First-principles data

rVV10 run on Ti2SiPTe2 (P-4m2) finished: softest optical mode frequency at q = 0 (negative if unstable) = 66.70 cm-1
r2SCAN meta-GGA run on Sc3GaAlN5 (R3m), +1.5% uniaxial strain along [0001] finished: softest optical mode frequency at q = 0 (negative if unstable) = 61.32 cm-1, average electronic part of the relative permittivity = 5.848, directionally averaged long-wavelength refractive index = 2.418, birefringence (n_e − n_o) = -0.062
PET-OMat-S (machine-learned potential) run on Zn₃Cd₄Se₇ (R3m) finished: softest optical mode frequency at q = 0 (negative if unstable) = 21.94 cm-1, Tr(κ_L)/3 at 300 K = 4.066 W/m-K, κ_L perpendicular to c at 300 K = 4.064 W/m-K, κ_L,c(300 K) = 4.071 W/m-K, lattice thermal conductivity (κ_xx + κ_yy + κ_zz)/3 at 300 K with one isotope per element = 4.141 W/m-K
rVV10 run on Bi₃AsSe₆ (R3m), +2% (0001) biaxial strain finished: softest optical mode frequency at q = 0 (negative if unstable) = -36.53 cm-1
PET-OMat-S (machine-learned potential) run on Ca3Cd6BiSb2 (C2/m) finished: softest optical mode frequency at q = 0 (negative if unstable) = 27.19 cm-1
r2SCAN meta-GGA run on YScCu2O2Te2 (P4mm) finished: softest optical mode frequency at q = 0 (negative if unstable) = 47.04 cm-1, average electronic part of the relative permittivity = 9.320, directionally averaged long-wavelength refractive index = 3.053
PET-MAD-S 1.6 (machine-learned potential) run on Al5Bi3Se3 (Pmm2) finished: softest optical mode frequency at q = 0 (negative if unstable) = 35.55 cm-1, Tr(κ_L)/3 at 300 K = 6.451 W/m-K, lattice thermal conductivity (κ_xx + κ_yy + κ_zz)/3 at 300 K with one isotope per element = 6.552 W/m-K
HSE06+D3(BJ) run on In3GaSe2S2 (R3m), at 4.5 GPa finished: softest optical mode frequency at q = 0 (negative if unstable) = 37.11 cm-1
PET-MAD-S 1.6 (machine-learned potential) run on La2Au4Zn2GaSn (C222) (remark: doubtful: it relaxed to a cell whose proportions differ from the given one's by over 8%) finished: softest optical mode frequency at q = 0 (negative if unstable) = 35.84 cm-1
r2SCAN meta-GGA run on AlPd₂Y (P6₃/mmc), [11-20]–[1-100] shear strain: +1.12% finished: softest optical mode frequency at q = 0 (negative if unstable) = 74.49 cm-1
DFT (PBEsol) run on ZnBeGe₂As₄ (I-4) finished: softest optical mode frequency at q = 0 (negative if unstable) = 80.82 cm-1
DFT (PBEsol) run on BaCa2MgO (P4/mmm), on the lattice of BaSr2MgO finished: softest optical mode frequency at q = 0 (negative if unstable) = -132.6 cm-1